Simulation summary

| Compound | Space group | Theory | Remark | Result |
|---|---|---|---|---|
| SbInSeTe2 | R3m | r2SCAN+D3(BJ) | - | volumetric mass density 6.298 g/cc; ⟨d_NN⟩ 2.921 Å; a-axis lattice constant 4.182 Å; lattice parameter c 29.80 Å; average In-site bond length (6 nearest neighbors) 2.909 Å |
| Hf2Co3Si | P6_3/mmc | DFT-r2SCAN | - | volumetric mass density 11.65 g/cc; ⟨d_NN⟩ 2.492 Å; a-axis lattice constant 4.961 Å; lattice parameter c 7.517 Å; average Hf-site bond length (16 nearest neighbors) 2.870 Å |
| Ta2Mn4FeIr | Pm | DFT-PBEsol | not the ground state | volumetric mass density 13.31 g/cc; ⟨d_NN⟩ 2.347 Å; a-axis lattice constant 4.689 Å; cell length b 4.675 Å; lattice parameter c 4.723 Å; lattice parameter β (conventional cell) 91.22 degrees |
| Ce2YMn4Sn4 | Immm | DFT-PBEsol | - | volumetric mass density 7.697 g/cc; ⟨d_NN⟩ 2.766 Å; a-axis lattice constant 4.498 Å; cell length b 7.077 Å; lattice parameter c 14.41 Å; average Ce-site bond length (17 nearest neighbors) 3.394 Å |
| AuCd2InS4 | I-42m | DFT-PBEsol | - | volumetric mass density 5.707 g/cc; ⟨d_NN⟩ 2.492 Å; a-axis lattice constant 5.798 Å; lattice parameter c 11.51 Å; average Au-site bond length (4 nearest neighbors) 2.482 Å |
| SnZnSe2 | I-42d | DFT-PBEsol | - | volumetric mass density 5.797 g/cc; ⟨d_NN⟩ 2.559 Å; a-axis lattice constant 6.969 Å; lattice parameter c 8.068 Å; average Sn-site bond length (4 nearest neighbors) 2.911 Å |
| LaFCl2 | P6_3/mmc | HSE06+D3 | - | volumetric mass density 3.887 g/cc; ⟨d_NN⟩ 2.692 Å; a-axis lattice constant 4.157 Å; lattice parameter c 13.06 Å; average Cl-site bond length (6 nearest neighbors) 2.983 Å |
| Ti3S4Te2 | C2/m | r2SCAN+D3(BJ) | - | volumetric mass density 4.239 g/cc; ⟨d_NN⟩ 2.456 Å; a-axis lattice constant 14.87 Å; cell length b 3.460 Å; lattice parameter c 8.548 Å; lattice parameter β (conventional cell) 110.1 degrees |
| CuZn2AlTe4 | Aem2 | DFT-HSE06 | - | volumetric mass density 5.356 g/cc; ⟨d_NN⟩ 2.603 Å; a-axis lattice constant 8.621 Å; cell length b 8.611 Å; lattice parameter c 12.22 Å |
| Ag6SeO6 | R-3 | DFT-r2SCAN | - | volumetric mass density 7.665 g/cc; ⟨d_NN⟩ 1.994 Å; a-axis lattice constant 9.756 Å; lattice parameter c 6.483 Å; average Se-site bond length (6 nearest neighbors) 1.839 Å |
| YZr2Ge4 | Immm | DFT-r2SCAN | - | volumetric mass density 6.594 g/cc; ⟨d_NN⟩ 2.716 Å; a-axis lattice constant 3.799 Å; cell length b 3.978 Å; lattice parameter c 18.72 Å; average Zr-site bond length (7 nearest neighbors) 2.807 Å |
| Co2Pt3 | R-3m | DFT-r2SCAN | - | volumetric mass density 16.86 g/cc; ⟨d_NN⟩ 2.568 Å; a-axis lattice constant 2.707 Å; lattice parameter c 32.73 Å; average Co-site bond length (12 nearest neighbors) 2.621 Å |